Task: estimate the DFT (PBE) result for the (110) surface of CrMnTe2 (P4/mmm) (11.5 Å film).
Answer: WF 4.15 eV